Relaxed structures from a DFT study of these cases:
- interstitial F in CoSi2 (Fm-3m)
- a neutral Co vacancy in CoSi2 (Fm-3m)
- F trapped at a vacancy of Co in CoSi2 (Fm-3m)
- a neutral Si vacancy in CoSi2 (Fm-3m)
- F trapped at a vacancy of Si in CoSi2 (Fm-3m)
- F migration by the interstitial mechanism in CoSi2 (Fm-3m)

They can include metastable forms, forms that only their symmetry keeps from distorting, and reference structures, such as a clean host or a free molecule. Many lattices were held, and may come from another functional. Learned potentials proposed many of the starting structures, and made any amorphous part.

A supercell (64 Co, 1 F and 128 Si atoms), relaxed in r2SCAN:
193
Lattice="0 10.6274 10.6274 10.6274 0 10.6274 10.6274 10.6274 0" pbc="T T T"
Co 2.627 2.655 0.059
Si 3.946 4.086 1.226
Si 1.236 1.258 1.259
Si 6.651 6.686 1.33
Si 9.291 9.291 1.328
Co 2.622 0.053 2.655
Co 2.868 2.644 2.656
Co 0.101 2.652 2.656
Co 2.642 5.237 2.658
Co 7.98 10.634 2.656
Si 9.306 6.648 3.99
Si 3.975 6.653 3.982
Si 6.649 6.687 3.989
Si 6.647 9.308 3.985
Si 9.288 9.289 3.984
Si 11.941 9.284 3.991
Si 9.302 11.955 3.985
Si 1.255 4.048 4.05
Si 3.96 4.084 4.083
Si 6.783 4.143 4.128
Si 11.866 11.886 4.051
Si 3.854 1.165 4.15
Co 2.632 2.659 5.251
Co 5.326 5.295 5.304
Co 10.633 5.316 5.32
Co 2.664 7.96 5.31
Co 7.968 7.973 5.318
Co 5.315 10.625 5.313
Co 10.597 10.597 5.345
Co 7.979 13.281 5.3
Si 9.305 3.983 6.647
Si 3.992 6.639 6.647
Si 9.299 6.641 6.643
Si 11.962 6.645 6.649
Si 3.986 9.3 6.643
Si 6.637 9.299 6.642
Si 11.958 9.289 6.645
Si 14.626 9.299 6.641
Si 6.645 11.959 6.635
Si 9.287 11.953 6.648
Si 9.292 14.609 6.649
Si 6.644 1.336 6.677
Si 3.972 3.98 6.66
Si 6.653 3.98 6.687
Si 1.335 6.644 6.652
Si 6.642 6.647 6.652
Si 9.281 9.285 6.665
Si 11.947 11.954 6.654
Si 14.601 11.958 6.67
Si 11.948 14.612 6.651
Co 7.972 5.314 7.975
Co 5.312 7.968 7.972
Co 10.632 7.976 7.978
Co 2.659 10.627 7.973
Co 7.962 10.631 7.976
Co 13.288 10.629 7.966
Co 18.587 10.63 7.964
Co 10.631 13.282 7.97
Co 15.93 13.281 7.968
Co 13.288 15.932 7.97
Si 9.29 1.327 9.291
Si 6.648 3.982 9.31
Si 9.29 3.978 9.291
Si 11.946 3.985 9.288
Si 3.985 6.64 9.304
Si 6.636 6.633 9.3
Si 11.959 6.642 9.289
Si 14.623 6.638 9.298
Si 9.289 6.657 9.286
Si 1.333 9.29 9.295
Si 3.993 9.295 9.3
Si 6.635 9.297 9.304
Si 9.291 9.301 9.3
Si 11.97 9.295 9.303
Si 14.611 9.296 9.298
Si 17.267 9.3 9.298
Si 3.975 11.957 9.269
Si 6.639 11.957 9.263
Si 9.304 11.961 9.302
Si 11.96 11.954 9.3
Si 14.615 11.953 9.313
Si 17.269 11.956 9.306
Si 6.656 14.608 9.255
Si 9.301 14.605 9.295
Si 11.96 14.613 9.306
Si 14.611 14.61 9.306
Si 9.299 17.27 9.298
Si 11.958 17.268 9.292
Co 10.603 5.335 10.598
Co 7.966 7.966 10.626
Co 13.293 7.959 10.633
Co 18.592 7.967 10.624
Co 10.637 10.624 10.622
Co 15.944 10.624 10.628
Co 13.288 13.282 10.628
Co 18.606 13.282 10.639
Co 5.326 15.913 10.645
Co 10.63 15.944 10.622
Co 15.942 15.935 10.629
Co 13.286 18.596 10.632
Co 5.326 10.653 10.663
Co 7.953 13.285 10.657
Si 3.851 11.79 11.787
Si 6.815 11.796 11.834
Si 6.791 14.77 11.816
Si 11.882 4.045 11.89
Si 9.339 9.261 11.94
Si 11.965 14.613 11.949
Si 14.608 17.251 11.949
Si 11.936 19.908 11.947
Si 9.308 3.979 11.958
Si 6.648 6.629 11.961
Si 9.293 6.636 11.955
Si 11.96 6.636 11.952
Si 14.599 6.651 11.963
Si 3.973 9.265 11.965
Si 6.651 9.257 11.968
Si 11.963 9.293 11.955
Si 14.616 9.306 11.956
Si 17.269 9.304 11.957
Si 9.341 11.944 11.964
Si 14.613 11.95 11.954
Si 19.926 11.949 11.952
Si 11.973 11.952 11.955
Si 17.271 11.954 11.959
Si 9.348 14.617 11.958
Si 14.615 14.612 11.96
Si 17.267 14.606 11.952
Si 9.302 17.272 11.955
Si 11.959 17.265 11.957
Co 10.652 7.944 13.286
Co 15.929 7.965 13.284
Co 8.034 10.567 13.285
Co 13.288 10.625 13.285
F 5.994 12.657 13.278
Co 10.641 13.281 13.284
Co 15.944 13.281 13.284
Co 7.96 15.923 13.287
Co 13.284 15.939 13.284
Co 18.607 15.921 13.283
Co 10.627 18.594 13.285
Co 15.931 18.594 13.284
Si 9.296 6.639 14.614
Si 11.959 6.633 14.618
Si 6.655 9.26 14.601
Si 9.335 9.257 14.63
Si 11.966 9.298 14.616
Si 14.611 9.301 14.614
Si 9.343 11.948 14.607
Si 11.966 11.946 14.616
Si 17.266 11.948 14.608
Si 14.617 11.955 14.614
Si 9.347 14.612 14.613
Si 11.969 14.617 14.621
Si 14.61 14.606 14.607
Si 17.27 14.61 14.614
Si 19.932 14.603 14.608
Si 11.954 17.26 14.611
Si 14.613 17.256 14.618
Si 17.27 17.25 14.604
Si 14.597 19.892 14.601
Si 6.814 11.799 14.734
Co 10.634 10.622 15.95
Co 5.326 10.655 15.904
Co 7.953 13.287 15.913
Co 13.289 13.282 15.94
Co 15.941 15.934 15.939
Co 13.286 18.599 15.936
Co 18.589 18.589 15.942
Co 21.229 15.961 15.97
Si 9.29 9.3 17.268
Si 11.965 9.291 17.267
Si 14.608 11.946 17.257
Si 9.299 11.958 17.267
Si 11.964 11.956 17.268
Si 11.955 14.608 17.262
Si 14.614 14.613 17.263
Si 17.268 14.602 17.257
Si 14.607 17.262 17.265
Si 17.263 17.263 17.268
Si 19.91 17.277 17.282
Si 17.258 19.92 17.264
Co 10.627 7.97 18.59
Co 10.63 13.28 18.596
Co 15.93 13.281 18.602
Co 13.287 15.931 18.601
Co 18.594 15.938 18.594
Co 15.937 18.592 18.597
Si 11.94 11.946 19.913
Si 14.593 14.6 19.908
Si 17.262 17.267 19.919
Si 19.903 19.906 19.903
Co 21.221 21.221 21.221

A supercell (64 Co, 1 F and 128 Si atoms), relaxed in r2SCAN:
193
Lattice="0 10.6274 10.6274 10.6274 0 10.6274 10.6274 10.6274 0" pbc="T T T"
Si 3.917 4.119 1.185
Si 1.287 1.325 1.336
Si 6.644 6.65 1.319
Si 9.288 9.294 1.331
Co 2.701 5.274 2.643
Co 10.596 7.938 2.662
Co 5.318 7.961 2.667
Co 10.63 13.286 2.667
Si 6.681 4.025 3.943
Si 1.315 3.979 3.995
Si 6.639 6.643 4.002
Si 9.279 6.622 3.985
Si 4.002 6.667 4.006
Si 6.646 9.301 3.99
Si 9.286 9.292 3.988
Si 11.908 9.251 4.01
Si 11.923 11.945 3.979
Si 9.288 11.953 3.987
Si 3.798 1.142 4.085
Si 3.884 4.133 4.083
Co 5.307 0.079 5.309
Co 2.735 2.65 5.31
Co 5.331 2.675 5.26
Co 7.91 2.671 5.338
Co 0.008 5.308 5.307
Co 5.328 5.254 5.34
Co 10.62 5.307 5.315
Co 2.664 7.964 5.31
Co 7.964 7.963 5.316
Co 5.315 10.626 5.31
Co 10.624 10.633 5.319
Si 3.989 6.647 6.649
Si 9.301 6.644 6.646
Si 11.95 6.642 6.639
Si 1.326 6.65 6.636
Si 3.986 9.304 6.643
Si 6.64 9.3 6.637
Si 9.298 9.293 6.64
Si 11.953 9.296 6.642
Si 14.613 9.299 6.642
Si 6.649 11.952 6.633
Si 9.289 11.956 6.638
Si 11.955 11.956 6.644
Si 9.302 14.613 6.636
Si 11.954 14.608 6.641
Si 6.707 1.269 6.727
Si 3.925 4.05 6.728
Si 9.305 3.994 6.658
Si 6.711 4.054 6.726
Si 6.652 6.649 6.659
Si 14.552 11.895 6.734
Co 5.312 2.655 7.901
Co 7.999 5.342 8.013
Co 13.275 5.32 7.965
Co 5.314 7.969 7.966
Co 10.632 7.975 7.971
Co 15.939 7.978 7.96
Co 7.977 10.62 7.966
Co 13.262 10.605 8.001
Co 10.633 13.282 7.961
Co 13.256 15.967 7.994
Si 3.993 11.963 9.246
Si 9.302 1.333 9.307
Si 6.644 3.987 9.305
Si 9.307 3.983 9.31
Si 11.954 3.985 9.297
Si 3.99 6.645 9.307
Si 11.956 6.642 9.304
Si 6.64 6.65 9.31
Si 9.321 6.664 9.322
Si 14.618 6.65 9.291
Si 1.335 9.306 9.299
Si 3.987 9.291 9.295
Si 6.641 9.297 9.297
Si 9.299 9.299 9.304
Si 11.945 9.288 9.321
Si 14.612 9.292 9.306
Si 17.27 9.296 9.307
Si 6.644 11.947 9.251
Si 9.305 11.962 9.292
Si 11.949 11.955 9.306
Si 14.617 11.96 9.311
Si 17.268 11.955 9.3
Si 6.655 14.627 9.268
Si 9.303 14.616 9.28
Si 11.952 14.613 9.307
Si 14.611 14.611 9.301
Si 9.3 17.27 9.289
Si 11.933 17.276 9.311
Co 10.634 5.314 10.637
Co 7.971 7.976 10.637
Co 13.288 7.971 10.634
Co 10.627 10.631 10.634
Co 15.944 10.634 10.623
Co 21.246 10.627 10.625
Co 5.317 10.651 10.641
Co 2.681 13.288 10.64
Co 7.963 13.3 10.611
Co 13.291 13.287 10.623
Co 18.587 13.285 10.624
Co 5.329 15.937 10.608
Co 10.618 15.936 10.626
Co 15.942 15.931 10.624
Co 7.966 18.589 10.626
Co 13.284 18.589 10.625
Si 3.781 11.752 11.774
Si 6.774 11.887 11.817
Si 11.928 3.976 11.949
Si 14.619 6.672 11.94
Si 6.634 9.271 11.949
Si 9.329 11.962 11.94
Si 9.306 14.615 11.947
Si 11.899 19.869 11.926
Si 9.295 3.984 11.957
Si 6.641 6.638 11.957
Si 9.299 6.642 11.959
Si 11.964 6.642 11.969
Si 3.982 9.257 11.963
Si 9.3 9.306 11.969
Si 11.957 9.3 11.956
Si 14.622 9.307 11.96
Si 17.265 9.293 11.953
Si 11.963 11.965 11.96
Si 14.609 11.952 11.957
Si 17.271 11.957 11.96
Si 19.912 11.956 11.952
Si 6.616 14.589 11.956
Si 11.95 14.608 11.953
Si 14.614 14.614 11.96
Si 17.268 14.611 11.959
Si 9.282 17.253 11.951
Si 11.951 17.258 11.959
Si 14.613 17.255 11.952
F 4.555 12.533 13.197
Co 7.974 5.316 13.282
Co 10.632 7.974 13.289
Co 13.282 10.625 13.284
Co 18.593 10.627 13.283
Co 7.933 10.669 13.271
Co 10.617 13.288 13.294
Co 15.94 13.283 13.283
Co 7.945 15.916 13.267
Co 13.284 15.936 13.283
Co 15.943 18.6 13.295
Co 13.193 21.163 13.273
Si 9.302 6.645 14.616
Si 11.964 6.634 14.595
Si 6.636 9.285 14.622
Si 9.292 9.306 14.595
Si 11.959 9.302 14.622
Si 14.612 9.305 14.61
Si 9.324 11.972 14.633
Si 11.962 11.955 14.61
Si 14.614 11.957 14.612
Si 17.266 11.953 14.61
Si 9.299 14.61 14.629
Si 11.958 14.617 14.617
Si 14.609 14.609 14.61
Si 17.273 14.616 14.611
Si 19.915 14.613 14.608
Si 11.949 17.257 14.615
Si 14.609 17.259 14.615
Si 17.27 17.258 14.608
Si 14.602 19.894 14.606
Si 6.788 11.855 14.706
Co 7.964 7.979 15.934
Co 10.621 10.634 15.937
Co 13.283 13.285 15.937
Co 18.598 13.285 15.937
Co 15.942 15.941 15.937
Co 13.289 18.595 15.946
Si 9.307 9.296 17.263
Si 11.957 9.3 17.259
Si 9.304 11.959 17.276
Si 11.961 11.956 17.27
Si 14.608 11.951 17.253
Si 11.957 14.611 17.264
Si 14.608 14.62 17.26
Si 17.27 14.613 17.256
Si 14.612 17.26 17.265
Si 17.27 17.273 17.263
Si 19.931 17.274 17.256
Si 17.265 19.925 17.267
Co 10.631 7.974 18.592
Co 13.286 10.629 18.594
Co 10.626 13.284 18.593
Co 15.944 13.288 18.585
Co 18.603 15.946 18.577
Co 18.624 21.227 18.621
Si 11.948 11.957 19.921
Si 14.603 14.616 19.877
Si 17.273 17.275 19.906
Si 19.933 19.904 19.938

A supercell (63 Co, 1 F and 128 Si atoms), relaxed in r2SCAN:
192
Lattice="0 10.6274 10.6274 10.6274 0 10.6274 10.6274 10.6274 0" pbc="T T T"
Co 5.315 5.316 0.002
Si 3.989 3.985 1.325
Si 6.645 6.644 1.322
Si 9.157 9.177 1.425
Si 1.506 1.464 1.506
Co 10.626 8.005 2.63
Co 7.997 10.628 2.634
Co 10.626 13.25 2.63
Co 2.735 0.002 2.736
Co 5.324 2.665 2.658
Co 7.968 5.316 2.663
Co 5.314 7.97 2.657
Si 4.032 1.359 4.033
Si 1.324 3.984 3.989
Si 3.979 3.986 3.98
Si 6.648 3.989 3.992
Si 3.985 6.644 3.985
Si 6.64 6.645 3.986
Si 9.307 6.645 3.989
Si 6.643 9.307 3.989
Si 9.296 9.297 4.02
Si 11.969 9.312 4.028
Si 11.965 11.945 4.027
Si 9.3 11.959 4.022
Co 5.337 -0.001 5.337
Co 2.658 2.665 5.324
Co 7.974 2.663 5.318
Co 0.002 5.315 5.315
Co 5.312 5.314 5.313
Co 10.629 5.313 5.316
Co 2.657 7.97 5.314
Co 7.971 7.971 5.318
Co 13.284 7.962 5.322
Co 10.627 10.627 5.322
Co 7.971 13.285 5.317
Si 3.992 3.989 6.649
Si 6.643 3.991 6.643
Si 9.301 3.991 6.646
Si 1.323 6.642 6.645
Si 3.986 6.645 6.641
Si 6.642 6.643 6.642
Si 9.3 6.643 6.642
Si 3.987 9.307 6.644
Si 6.641 9.299 6.642
Si 6.645 11.959 6.646
Si 9.302 14.613 6.646
Si 11.953 14.612 6.647
Si 6.653 1.335 6.653
Si 11.956 6.643 6.652
Si 9.301 9.3 6.656
Si 11.959 9.294 6.655
Si 14.618 9.299 6.654
Si 9.296 11.957 6.651
Si 11.962 11.962 6.658
Si 14.615 11.956 6.651
Co 7.978 -0.002 7.978
Co 10.614 2.643 7.991
Co 5.317 2.663 7.974
Co 2.663 5.315 7.969
Co 7.971 5.322 7.972
Co 5.317 7.971 7.972
Co 10.628 7.971 7.976
Co 2.632 10.627 7.998
Co 7.97 10.628 7.971
Co 13.284 10.627 7.977
Co 5.316 13.285 7.972
Co 10.627 13.284 7.976
Co 7.969 15.933 7.969
Si 1.423 9.176 9.157
Si 9.301 1.294 9.302
Si 6.645 3.991 9.302
Si 9.289 4.002 9.29
Si 11.964 4.021 9.299
Si 3.988 6.645 9.308
Si 6.641 6.643 9.3
Si 9.302 6.648 9.303
Si 11.959 6.646 9.297
Si 14.613 6.645 9.303
Si 4.019 9.297 9.296
Si 6.655 9.3 9.302
Si 9.298 9.3 9.299
Si 11.96 9.301 9.303
Si 14.613 9.294 9.296
Si 17.259 9.294 9.292
Si 4.021 11.959 9.3
Si 6.65 11.958 9.297
Si 9.301 11.956 9.302
Si 11.956 11.954 9.3
Si 14.615 11.96 9.3
Si 17.26 11.957 9.288
Si 6.645 14.613 9.303
Si 9.296 14.608 9.296
Si 11.961 14.609 9.299
Si 14.61 14.611 9.3
Si 9.292 17.25 9.292
Si 11.96 17.233 9.294
Co 7.99 2.643 10.615
Co 5.315 5.313 10.63
Co 10.626 5.313 10.627
Co 2.628 8.005 10.625
Co 7.975 7.971 10.628
Co 13.284 7.973 10.627
Co 5.321 10.627 10.627
Co 10.629 10.627 10.63
Co 15.943 10.628 10.626
Co 2.629 13.251 10.626
Co 7.975 13.284 10.628
Co 13.284 13.283 10.627
Co 10.627 15.941 10.628
F 11.334 21.251 11.333
Si 17.27 14.611 11.948
Si 14.612 17.271 11.948
Si 9.298 4.021 11.965
Si 11.952 4.022 11.953
Si 6.651 6.643 11.956
Si 9.296 6.646 11.959
Si 14.61 6.641 11.957
Si 11.96 6.654 11.96
Si 4.027 9.312 11.969
Si 6.654 9.294 11.959
Si 9.303 9.301 11.96
Si 11.957 9.299 11.957
Si 14.607 9.3 11.958
Si 17.233 9.29 11.955
Si 4.026 11.946 11.966
Si 6.658 11.962 11.963
Si 9.299 11.954 11.957
Si 11.96 11.956 11.96
Si 14.604 11.954 11.954
Si 17.235 11.964 11.96
Si 6.647 14.612 11.954
Si 9.298 14.609 11.962
Si 11.954 14.6 11.955
Si 14.613 14.614 11.958
Si 9.294 17.234 11.961
Si 11.953 17.234 11.954
Si 19.787 12.076 12.05
Si 12.133 19.791 12.134
Co 13.281 5.314 13.281
Co 5.321 7.962 13.284
Co 10.627 7.972 13.285
Co 7.976 10.627 13.285
Co 13.288 10.627 13.289
Co 10.626 13.283 13.285
Co 15.939 13.285 13.284
Co 13.279 15.941 13.28
Co 18.596 15.94 13.29
Si 9.302 6.644 14.613
Si 11.956 6.641 14.611
Si 6.653 9.299 14.618
Si 9.296 9.294 14.614
Si 11.958 9.299 14.607
Si 14.611 9.294 14.612
Si 17.268 11.95 14.613
Si 6.651 11.956 14.616
Si 9.299 11.96 14.616
Si 11.953 11.954 14.605
Si 14.613 11.96 14.614
Si 9.299 14.611 14.611
Si 11.957 14.614 14.614
Si 14.609 14.611 14.61
Si 17.27 14.61 14.615
Si 19.932 14.61 14.614
Si 11.948 17.271 14.613
Si 14.608 17.268 14.609
Si 17.271 17.266 14.617
Si 14.656 19.898 14.656
Co 10.625 10.628 15.944
Co 15.939 10.629 15.941
Co 13.283 13.285 15.94
Co 15.935 15.94 15.936
Co 18.599 18.591 15.942
Si 11.954 9.29 17.234
Si 11.959 11.964 17.235
Si 9.291 9.294 17.26
Si 14.612 11.95 17.269
Si 9.288 11.957 17.26
Si 11.947 14.611 17.271
Si 14.615 14.61 17.271
Si 17.264 14.613 17.265
Si 14.616 17.266 17.272
Si 17.271 17.263 17.271
Si 19.924 17.264 17.269
Si 17.278 19.918 17.279
Co 13.289 15.94 18.597
Co 15.942 18.591 18.6
Co 21.242 18.608 18.617
Si 12.05 12.077 19.787
Si 14.613 14.611 19.933
Si 17.27 17.265 19.925
Si 19.926 19.955 19.924
Co 18.619 18.611 21.242

A supercell (64 Co, 1 F and 127 Si atoms), relaxed in r2SCAN:
192
Lattice="0 10.6274 10.6274 10.6274 0 10.6274 10.6274 10.6274 0" pbc="T T T"
Co 2.633 2.63 0.027
F 0.283 1.329 1.33
Si 3.976 3.98 1.347
Si 6.64 6.636 1.32
Si 9.3 9.266 1.304
Co 2.633 0.027 2.629
Co 0.053 2.744 2.744
Co 5.325 2.666 2.666
Co 2.677 5.342 2.683
Co 5.329 7.979 2.653
Co 8.015 10.634 2.651
Si 3.976 1.347 3.98
Si 1.348 4.03 4.03
Si 4.001 3.996 3.996
Si 6.651 3.994 3.993
Si 6.649 6.644 3.981
Si 9.298 6.637 3.988
Si 4.012 6.657 3.997
Si 6.662 9.307 3.98
Si 9.31 9.289 3.991
Si 11.944 9.317 3.968
Si 9.302 11.983 4.018
Si 11.985 11.963 4.055
Co 2.677 2.683 5.342
Co -0.002 5.336 5.336
Co 5.332 5.322 5.322
Co 2.671 7.976 5.312
Co 7.976 7.971 5.314
Co 13.275 7.984 5.297
Co 5.329 10.63 5.306
Co 10.62 10.625 5.327
Co 15.919 10.63 5.3
Si 6.64 1.32 6.636
Si 6.649 3.981 6.644
Si 9.298 3.989 6.637
Si 1.351 6.644 6.644
Si 3.994 6.641 6.641
Si 6.661 6.644 6.644
Si 9.302 6.64 6.64
Si 11.963 6.643 6.643
Si 4.012 9.292 6.632
Si 6.65 9.301 6.636
Si 11.957 9.299 6.644
Si 14.605 9.303 6.639
Si 9.292 11.962 6.648
Si 11.96 11.964 6.646
Si 9.299 14.62 6.649
Si 4.012 3.997 6.657
Si 9.298 9.299 6.651
Si 6.64 11.966 6.65
Si 14.619 11.957 6.651
Si 11.952 14.622 6.656
Co 2.676 10.602 7.942
Co 5.329 2.653 7.979
Co 2.671 5.312 7.976
Co 7.976 5.314 7.971
Co 13.275 5.297 7.984
Co 5.334 7.965 7.965
Co 10.632 7.971 7.971
Co 15.926 7.966 7.966
Co 7.97 10.633 7.972
Co 13.283 10.632 7.973
Co 10.626 13.288 7.974
Si 9.3 1.304 9.267
Si 6.662 3.98 9.306
Si 9.31 3.991 9.289
Si 11.944 3.968 9.317
Si 4.012 6.632 9.292
Si 6.649 6.636 9.301
Si 11.957 6.644 9.299
Si 14.605 6.639 9.303
Si 9.299 6.651 9.298
Si 1.348 9.258 9.258
Si 3.999 9.287 9.286
Si 6.652 9.296 9.296
Si 9.296 9.296 9.296
Si 11.96 9.301 9.301
Si 14.609 9.297 9.297
Si 17.263 9.296 9.296
Si 3.974 11.939 9.308
Si 6.64 11.958 9.296
Si 9.3 11.96 9.302
Si 11.953 11.956 9.301
Si 14.619 11.955 9.3
Si 17.28 11.952 9.299
Si 6.63 14.607 9.306
Si 9.289 14.611 9.298
Si 11.962 14.614 9.301
Si 14.622 14.606 9.302
Si 9.298 17.263 9.294
Si 11.948 17.255 9.287
Co 0.043 10.538 10.539
Co 8.015 2.651 10.634
Co 5.329 5.306 10.63
Co 10.62 5.327 10.625
Co 15.919 5.3 10.63
Co 2.676 7.942 10.602
Co 7.97 7.972 10.632
Co 13.283 7.973 10.632
Co 5.324 10.618 10.618
Co 10.625 10.625 10.625
Co 15.942 10.627 10.627
Co 7.968 13.283 10.628
Co 13.288 13.285 10.626
Co 10.626 15.936 10.623
Si 3.974 9.308 11.939
Si 19.777 11.947 11.947
Si 11.95 14.607 11.949
Si 9.291 17.26 11.946
Si 11.96 17.268 11.949
Si 11.982 19.858 11.943
Si 9.302 4.018 11.983
Si 11.985 4.055 11.963
Si 9.292 6.648 11.962
Si 11.96 6.646 11.964
Si 6.64 6.65 11.966
Si 14.619 6.651 11.957
Si 6.64 9.296 11.958
Si 9.3 9.302 11.96
Si 11.953 9.301 11.956
Si 14.619 9.3 11.955
Si 17.28 9.299 11.952
Si 4.002 11.955 11.955
Si 6.633 11.958 11.957
Si 9.296 11.954 11.954
Si 11.955 11.957 11.957
Si 14.605 11.952 11.952
Si 17.232 11.957 11.957
Si 6.64 14.613 11.952
Si 9.3 14.612 11.954
Si 14.62 14.614 11.957
Si 17.28 14.608 11.955
Si 14.618 17.256 11.951
Co 10.626 7.974 13.288
Co 7.968 10.628 13.283
Co 13.288 10.626 13.285
Co 10.626 13.285 13.285
Co 15.94 13.284 13.284
Co 7.971 15.94 13.28
Co 13.282 15.937 13.277
Co 18.591 15.946 13.296
Co 10.62 18.583 13.285
Co 15.918 18.612 13.281
Si 9.299 6.649 14.62
Si 11.952 6.656 14.622
Si 6.63 9.306 14.607
Si 9.29 9.298 14.611
Si 11.962 9.301 14.614
Si 14.622 9.302 14.606
Si 11.951 11.949 14.607
Si 6.64 11.952 14.613
Si 9.3 11.954 14.612
Si 14.619 11.957 14.614
Si 17.28 11.955 14.608
Si 9.296 14.611 14.611
Si 11.959 14.613 14.613
Si 14.607 14.61 14.61
Si 17.264 14.618 14.618
Si 19.939 14.63 14.63
Si 11.955 17.263 14.608
Si 14.604 17.274 14.609
Si 17.25 17.275 14.611
Si 14.577 19.957 14.581
Co 10.626 10.623 15.936
Co 7.971 13.28 15.94
Co 13.282 13.277 15.937
Co 18.591 13.296 15.946
Co 10.631 15.94 15.94
Co 15.924 15.942 15.943
Co 18.582 18.601 15.935
Si 9.298 9.294 17.263
Si 11.949 9.287 17.255
Si 9.291 11.946 17.259
Si 11.96 11.949 17.268
Si 14.618 11.951 17.256
Si 11.955 14.608 17.263
Si 14.604 14.609 17.274
Si 17.25 14.611 17.275
Si 14.591 17.268 17.268
Si 17.259 17.269 17.269
Si 19.897 17.268 17.268
Si 17.251 19.925 17.26
Co 10.62 13.285 18.583
Co 15.918 13.281 18.612
Co 18.582 15.935 18.601
Co 21.251 18.576 18.576
Co 18.591 21.242 18.59
Si 11.982 11.943 19.858
Si 17.25 17.26 19.925
Si 19.934 19.906 19.906
Si 14.576 14.581 19.957
Co 18.591 18.59 21.242
